First-principles data

Within r2SCAN, UNiGa [P6̄2m, No. 189] is found to have a sizes of spin moments (with spin-orbit coupling, U) of 1.76 μB.
Ba4AgSn3O12 [Im-3m] was studied in r2SCAN, where its sizes of spin moments (with spin-orbit coupling, Ag) equals 0.31 μB.
Within r2SCAN, YbPu(PO4)2 [C2] is found to have a sizes of spin moments (with spin-orbit coupling, Yb) of 0.56 μB, a sizes of spin moments (with spin-orbit coupling, Pu) of 4.10 μB and a net spin moment (with spin-orbit coupling) of 3.97 μB per formula unit.
Within r2SCAN, NaRhTeO6 [P-31c] is found to have a sizes of spin moments (with spin-orbit coupling, Rh) of 0.85 μB and a net spin moment (with spin-orbit coupling) of 1.99 μB per formula unit.